First-principles data

formula & symmetry & case & method & remark & ΔEf [eV/atom] \\
\hline
L21 PrAg2In & - & - & r2SCAN & not the ground state; doubtful: the run may have ended in a false, metastable or unconverged electronic or spin state & -0.18 \\
Ag3Cu intermetallic & Pmmn & - & HSE06 & - & 0.06 \\
LuMg2La intermetallic & Fm-3m & - & SOGGA & - & -0.06 \\
LiMgLa2Ir2Si4 & C222 & - & PET-OMat-S (machine-learned potential) & - & -0.74 \\
InGaSSe & P63mc & - & r2SCAN+D4 & doubtful: it includes the strain energy of another functional's geometry & -0.67 \\
In3BiTe4 (indium bismuth telluride) & I4/mmm & - & HSE06 & doubtful: it includes the strain energy of another functional's geometry & -0.30 \\
Ti2Pd3 intermetallic & Cmcm & - & r2SCAN & - & -0.63 \\
Ag2CuPO4 & P1 & - & BEEF-vdW & - & -1.16 \\
ScHfSb (scandium hafnium antimonide) & P4/nmm & - & HSE06 & doubtful: it includes the strain energy of another functional's geometry & -0.77 \\
MoWS3Se & R3m & - & r2SCAN+D3(BJ) & doubtful: it includes the strain energy of another functional's geometry & -0.93 \\
NbAlCo2 intermetallic & Amm2 & - & PBEsol & - & -0.27 \\
Ga4Se3S2 & C2/m & - & LDA & doubtful: it includes the strain energy of another functional's geometry & -0.50 \\
Ti2Co2Ag intermetallic & P4/mbm & - & LDA & - & -0.32 \\
PdCo3Ni4Ge4 (palladium cobalt nickel germanide) & P3m1 & - & rMS-RPBEl & doubtful: it includes the strain energy of another functional's geometry & -0.20 \\
Y2TiIr3 & P4/mmm & - & r2SCAN & - & -0.90 \\
C28H10F8Te4 & P21/c & - & MS-B86bl & doubtful: it includes the strain energy of another functional's geometry & -0.12 \\
HfNi4Li intermetallic & F-43m & - & LDA & - & -0.39 \\
CaMgAg3AuIn2 & R3m & ordered R3m structure with 50% unlike-atom pairs & rMS-RPBEl & doubtful: it includes the strain energy of another functional's geometry & -0.31 \\
Ca2HfZrSb4 & P2/m & - & HSE06 & doubtful: it includes the strain energy of another functional's geometry & -0.90 \\
ZrTiSi (zirconium titanium silicide) & P-62m & - & PBEsol & - & -0.86 \\
PtNi7B4 (platinum nickel boride) & Cmm2 & - & r2SCAN+rVV10 & doubtful: it includes the strain energy of another functional's geometry & -0.26 \\
IrF2I2 & Cmmm & - & LDA & doubtful: it includes the strain energy of another functional's geometry & -1.18 \\
Na2InBiBr6 (sodium indium bismuth bromide) & R3 & - & r2SCAN & - & -1.31 \\
FeNi2Co2Pt4 & Cm & - & PBEsol & - & -0.11 \\